Computed values

Task: estimate the rev-vdW-DF2 result for SnCd<sub>4</sub>Se<sub>4</sub>Te [R3m, #160].
Answer: N(E) within ~0.2 eV of E<sub>F</sub> 0.141 states/eV per atom

Task: estimate the r2SCAN+rVV10 result for a 2D form of InC<sub>12</sub> (same cell size and shape as LiC<sub>12</sub>).
Answer: N(E) within ~0.2 eV of E<sub>F</sub> 0.136 states/eV per atom

Task: estimate the DFT-LDA result for ZnSbP [P3m1, #156].
Answer: N(E) within ~0.2 eV of E<sub>F</sub> 0.360 states/eV per atom and mean Fermi velocity ⟨v<sub>F</sub>⟩ 9.066 10⁵ m/s

Task: estimate the r2SCAN+SOC result for YZn<sub>2</sub>Al [P6<sub>3</sub>/mmc, #194].
Answer: N(E) within ~0.2 eV of E<sub>F</sub> 0.205 states/eV per atom

Task: estimate the HSE06 hybrid DFT result for Mg<sub>2</sub>Ti<sub>4</sub>CN [P-3m1, #164] (uniaxially strained by -2% along [0001]).
Answer: N(E) within ~0.2 eV of E<sub>F</sub> 0.404 states/eV per atom

Q: What does TM give for TaCo<sub>2</sub>Al<sub>5</sub> [I4/mmm, #139] (at a pressure of 6 GPa)?
A: The N(E) within ~0.2 eV of E<sub>F</sub> is 0.163 states/eV per atom.

Q: What does WC give for Heusler Co<sub>2</sub>MnGa?
A: The N(E) within ~0.2 eV of E<sub>F</sub> is 0.564 states/eV per atom, the mean Fermi velocity ⟨v<sub>F</sub>⟩ is 1.903 10⁵ m/s, the DOS spin polarization near E<sub>F</sub> is 75.39 % and the maximum atom-resolved spin moment is 2.612 μ_B.
Measurements on Co2MnGa (Fm-3m) find an ordered moment of 3 μB (L21, for Mn).

Task: estimate the v2-sregTM result for gamma TiAl.
Answer: N(E) within ~0.2 eV of E<sub>F</sub> 0.869 states/eV per atom and mean Fermi velocity ⟨v<sub>F</sub>⟩ 3.779 10⁵ m/s

Q: What does r2SCAN meta-GGA give for La<sub>3</sub>Fe<sub>2</sub>O<sub>3</sub>P<sub>2</sub> [I4/mmm, #139] (sheared by +1.5% between the [100] and [001] axes)?
A: The N(E) within ~0.2 eV of E<sub>F</sub> is 0.355 states/eV per atom, the E(ε) − E(0) is 0.682 meV/atom and the shearing stress is 0.961 GPa.

Q: What does MS-PBEl give for Au<sub>2</sub>Ag<sub>6</sub>Bi [Immm, #71] (sheared by +2.25% between the [100] and [001] axes) (remark: doubtful)?
A: The N(E) within ~0.2 eV of E<sub>F</sub> is 0.254 states/eV per atom.

Task: estimate the LAK result for TaNi<sub>6</sub>Si [P4/mmm, #123] (same cell size and shape as TaNi<sub>6</sub>Ga).
Answer: N(E) within ~0.2 eV of E<sub>F</sub> 0.494 states/eV per atom

Q: What does DFT (PBEsol) give for Zr<sub>2</sub>TaMn<sub>3</sub> [P4/mmm, #123]?
A: The N(E) within ~0.2 eV of E<sub>F</sub> is 0.986 states/eV per atom and the maximum atom-resolved spin moment is 0.001 μ_B.

Task: estimate the r2SCAN meta-GGA result for LaNiAs<sub>2</sub> [P4/nmm, #129] (+2% equibiaxial strain in (001), other strain components zero).
Answer: N(E) within ~0.2 eV of E<sub>F</sub> 0.708 states/eV per atom, E(ε) − E(0) 8.118 meV/atom and mean biaxial stress (tension positive) 2.981 GPa

Task: estimate the optB88-vdW result for Ti<sub>3</sub>Nb<sub>2</sub>Mo<sub>2</sub> [C2/m, #12].
Answer: N(E) within ~0.2 eV of E<sub>F</sub> 1.235 states/eV per atom

Q: What does BEEF-vdW give for TiCo [Pm-3m] (-2% biaxial strain in the (110) plane)?
A: The N(E) within ~0.2 eV of E<sub>F</sub> is 0.984 states/eV per atom, the mean Fermi velocity ⟨v<sub>F</sub>⟩ is 3.306 10⁵ m/s, the DOS spin polarization near E<sub>F</sub> is 37.87 %, the maximum atom-resolved spin moment is 0.931 μ_B, the E(ε) − E(0) is 9.388 meV/atom and the mean biaxial stress (tension positive) is -5.402 GPa.

Q: What does DFT (PBEsol) give for Ga<sub>3</sub>AlAsSb<sub>3</sub> [R3m, #160]?
A: The N(E) within ~0.2 eV of E<sub>F</sub> is 0.037 states/eV per atom.

Q: What does SCAN give for Ca<sub>2</sub>Au<sub>4</sub>GaGe<sub>3</sub> [P-4m2, #115] (at a pressure of 8 GPa) (remark: doubtful: the average over energy may be far from the value at the Fermi level itself, and can even change the other way)?
A: The N(E) within ~0.2 eV of E<sub>F</sub> is 0.343 states/eV per atom.

Q: What does HSE12 give for Sr2RuS4 [I4/mmm]?
A: The N(E) within ~0.2 eV of E<sub>F</sub> is 0.209 states/eV per atom.

Task: estimate the PBEsol+SOC result for NpMn<sub>2</sub>Ge<sub>2</sub> [I4/mmm, #139] (remark: not the ground state).
Answer: N(E) within ~0.2 eV of E<sub>F</sub> 1.657 states/eV per atom, maximum atom-resolved spin moment 2.937 μ_B and maximum on-site orbital magnetic moment (absolute value) 3.179 μ_B

Q: What does DFT (PBEsol) give for YPt<sub>2</sub>NiGa<sub>4</sub> [R-3m, #166]?
A: The N(E) within ~0.2 eV of E<sub>F</sub> is 0.440 states/eV per atom.

Task: estimate the r2SCAN+rVV10 result for V6WFe [Amm2].
Answer: N(E) within ~0.2 eV of E<sub>F</sub> 1.060 states/eV per atom

Q: What does DFT-LDA give for Ti<sub>6</sub>Ge<sub>2</sub>Pt [P-62m, #189] (same cell size and shape as Ti<sub>6</sub>Ge<sub>2</sub>Si)?
A: The N(E) within ~0.2 eV of E<sub>F</sub> is 1.333 states/eV per atom.

Task: estimate the DFT (PBEsol) result for Fe6GaSn [P4/mmm].
Answer: N(E) within ~0.2 eV of E<sub>F</sub> 0.829 states/eV per atom, DOS spin polarization near E<sub>F</sub> -37.84 %, maximum atom-resolved spin moment 2.537 μ_B, E<sub>MAE</sub> (easy axis > 0) -0.024 meV/atom, uniaxial magnetocrystalline anisotropy constant K<sub>u</sub> (positive for easy axis) -0.320 MJ/m³ and orbital moment of the most magnetic element 0.059 μ_B

Task: estimate the BEEF-vdW result for CaZn<sub>2</sub>Bi<sub>2</sub> [P-3m1, #164].
Answer: N(E) within ~0.2 eV of E<sub>F</sub> 0.087 states/eV per atom

Task: estimate the optB88-vdW result for GeSnC [P-3m1].
Answer: N(E) within ~0.2 eV of E<sub>F</sub> 0.114 states/eV per atom

Task: estimate the DFT-LDA result for LaCoSn [P4/nmm].
Answer: N(E) within ~0.2 eV of E<sub>F</sub> 0.803 states/eV per atom, DOS spin polarization near E<sub>F</sub> 2.56 %, arithmetic mean of the Voigt and Reuss shear moduli 20.26 GPa, modulus of elasticity (Hill average) 55.68 GPa, stiffness matrix element C11 124.9 GPa and stiffness matrix element C12 62.31 GPa

Task: estimate the vdW-DF3-opt1 result for NbSnAs [P4/nmm].
Answer: N(E) within ~0.2 eV of E<sub>F</sub> 0.378 states/eV per atom

Q: What does r2SCAN meta-GGA give for AgAu<sub>6</sub>In<sub>2</sub> [C2/m, #12]?
A: The N(E) within ~0.2 eV of E<sub>F</sub> is 0.295 states/eV per atom.

Q: What does PBEsol+SOC give for MnFe2Co [I4/mmm] (remark: doubtful: the run may have ended in a false, metastable or unconverged electronic or spin state)?
A: The N(E) within ~0.2 eV of E<sub>F</sub> is 1.653 states/eV per atom, the maximum atom-resolved spin moment is 0.855 μ_B and the maximum on-site orbital magnetic moment (absolute value) is 0.015 μ_B.

Task: estimate the DFT (PBEsol) result for Mo4CoPt2Ni [Amm2].
Answer: N(E) within ~0.2 eV of E<sub>F</sub> 1.010 states/eV per atom

Task: estimate the DFT (PBEsol) result for CoGe<sub>2</sub> [P4<sub>2</sub>/mnm, #136].
Answer: N(E) within ~0.2 eV of E<sub>F</sub> 0.494 states/eV per atom, arithmetic mean of the Voigt and Reuss shear moduli 53.45 GPa, modulus of elasticity (Hill average) 140.1 GPa, E − E(I4/mcm) 85.45 meV/atom and VRH Poisson's ratio 0.310

Q: What does MS-B86bl give for Cd<sub>3</sub>PtGa<sub>3</sub>Ge<sub>2</sub> [P-62m, #189] (at a pressure of 3 GPa) (remark: doubtful)?
A: The N(E) within ~0.2 eV of E<sub>F</sub> is 0.415 states/eV per atom.